UNiP2 [P4/nmm], +1.5% biaxial strain in the (001) plane, other dimensions held | DFT (PBEsol) | average nearest-neighbor distance ⟨d_NN⟩: 2.529 Å | distance from uranium to the closest atom in its first coordination shell: 2.833 Å | longest U bond length in the first coordination shell: 3.010 Å
AuAsSe [P2_1/m] | r2SCAN meta-GGA | theoretical density: 9.319 g/cm^3 | average nearest-neighbor distance ⟨d_NN⟩: 2.537 Å | a: 4.018 Å | b: 3.744 Å | unit-cell parameter c: 8.332 Å | β (conventional cell): 93.87 degrees
CoPdGeSi3 [R3m] | DFT-LDA | mean density of states in a window of roughly ±0.2 eV centred on E_F: 0.263 states/eV per atom
ZrTiPd2Si2 [R3m], (11-20) in-plane biaxial strain of +2.4% | DFT (PBEsol) (remark: doubtful) | electron band mass: 0.85 m_e